At the r2SCAN on r2SCAN+rVV10 geometries level, a C atom (in C3H9HfNO; bonded to 3 H and C) of the adsorbed product of the step (O)2Hf(NEtMe)2* + H2O → (O)2Hf(NEtMe)(OH)* + HNEtMe (earlier: Hf(NEtMe)4 binds at O-H and loses NEtMe as HNEtMe, then the grafted group loses NEtMe as HNEtMe to another O-H) on amorphous SiO₂ surface at a coverage of 4.1 OH per nm² (0.69 nm⁻² coverage) (remark: one small patch, and a learned potential made the glass; the surface is metastable, as it has a lower form; the product may have lower forms) shows a Bader charge on C in the ground state of -0.03 e, a q_Bader(C) with the core hole (hole charge included) of -1.10 e and a number of electrons gained by the adsorbate on core-hole formation from Bader analysis, which overestimates the charge transfer of 0.08.